When Co9Si4B2 (I-42m) is calculated with DFT-r2SCAN, the shear elastic modulus is 121 GPa and the Young's modulus is 310 GPa. We ran r2SCAN+D4 on CuAlGeS₄ (I4̄) and found that its shear elastic modulus is 35 GPa and its Young's modulus is 86 GPa. We ran r2SCAN+rVV10 on Cd₅Se₄S (R3m) and found that its shear elastic modulus is 15 GPa and its Young's modulus is 41 GPa. When alpha-Bi(SeO₃)Cl is calculated with r2SCAN+rVV10, the shear elastic modulus is 21 GPa and the Young's modulus is 50 GPa. We ran DFT-r2SCAN on Sc₂Co₂Ni₁₅ (P6₃/mmc) and found that its shear elastic modulus is 86 GPa and its Young's modulus is 223 GPa. We ran DFT-r2SCAN on Ti3ON (R3c) and found that its shear elastic modulus is 125 GPa and its Young's modulus is 318 GPa. We ran DFT-r2SCAN on MgBeTe₂ (I4̄2d) and found that its shear elastic modulus is 23 GPa and its Young's modulus is 60 GPa. We ran r2SCAN+rVV10 on Pr₃GaTe₂ (C2/m) and found that its shear elastic modulus is 32 GPa and its Young's modulus is 80 GPa. We ran DFT-r2SCAN on Zn₂OS (I4̄2d) and found that its shear elastic modulus is 39 GPa and its Young's modulus is 104 GPa. When Ta₂NiB₂ (P4/mbm) is calculated with DFT-r2SCAN, the shear elastic modulus is 144 GPa and the Young's modulus is 370 GPa. We ran r2SCAN+U+rVV10 on InCr(BO₃)₂ (R3̄) and found that its shear elastic modulus is 98 GPa and its Young's modulus is 252 GPa. When PdBi (P2₁/c) is calculated with DFT-PBEsol, the shear elastic modulus is 27 GPa and the Young's modulus is 76 GPa. When AgGaTe2 (I-42d) is calculated with DFT-r2SCAN, the shear elastic modulus is 18 GPa and the Young's modulus is 47 GPa. We ran r2SCAN+U+rVV10 on CaFeSi₂O₆ (C2/c) and found that its shear elastic modulus is 55 GPa and its Young's modulus is 144 GPa. When it is measured, the shear modulus is 61 GPa (hedenbergite). We ran DFT-r2SCAN on Ga₄AsP₃ (P4̄3m) and found that its shear elastic modulus is 55 GPa and its Young's modulus is 136 GPa. We ran r2SCAN+rVV10 on NdGaSb2 (I-42d) and found that its shear elastic modulus is 38 GPa and its Young's modulus is 96 GPa.